DFT results

MoAs2 (C2/m) by rSCAN => DOS within ~0.4 eV of E_F 0.363 states/eV per atom
(11-20)-oriented rhombohedral SnGeSe2 surface (R3m), 6.2 Å slab by GGA-PBE => calculated VBM–CBM gap 0.58 eV
trigonal HfZr2CN2 (P3m1), point defect Hf_Zr^{0} (next to 6 N), 24-atom supercell, referenced to the pure elements by PET-OMAD-S (machine-learned potential) => E_f -0.04 eV
monoclinic IrPt2Pd2Ni3Si4 (Pm) by SevenNet-0 (machine-learned potential) => incompressibility 193 GPa
orthorhombic HfZrGe2 (Pmmn) by GGA-PBE => calculated VBM–CBM gap 0.00 eV
rhombohedral InGaSeTe (R3m), 2D sheet, layer number N = 1 by r²SCAN (remark: doubtful) => EA 3.99 eV
rock salt hafnium mononitride, point defect O_i^{0}, simulation box of 32 atoms by r²SCAN => DOS within ~0.4 eV of E_F 0.290 states/eV per atom
monoclinic PbMnCl2I2 (P2/m), 2D sheet, layer number N = 1 by PBE+D3(BJ) => ionisation energy 5.99 eV
Ti3NbN4 (Cmmm), C substituting for N (next to 1 Nb and 5 Ti), 25% C by GGA-PBEsol => DOS within ~0.4 eV of E_F 0.362 states/eV per atom
monoclinic YScNb2O8 (P2) by SevenNet-0 (machine-learned potential) => incompressibility 128 GPa
monoclinic Ga2AlAs3 (Cm), point defect As_Al^{0}, simulation box of 30 atoms by GGA-PBEsol => average displacement of first-nearest-neighbor atoms away from the defect site 0.121 angstrom, maximum atomic displacement in the host lattice 0.140 angstrom
monoclinic Hf2SnGeSi2N8 (Pm) by MACE-MPA-0 (machine-learned potential) => mean atomic volume 13.7 A^3/atom
AlB3P4 (P-43m) by LAK => energy of mixing ΔE_mix (reference states: BP and AlP, both in space group F-43m) 276.7 meV per atom
BaCd2CTe (P3m1), (11-20) surface, 4.4 Å film by GGA-PBEsol => ionisation energy 3.47 eV
AlB3N4 (P-43m) by GGA-PBEsol => formation energy per atom -1.12 eV per atom
(111)-oriented face-centered cubic gold surface, 11.8 Å slab by GGA-PBE (remark: doubtful: it includes the strain energy of another functional's geometry) => E_surf 0.64 J m-2 [experiment: Au (Fm-3m): mean surface energy 1.37 J/m² (measurement temperature uncertain)]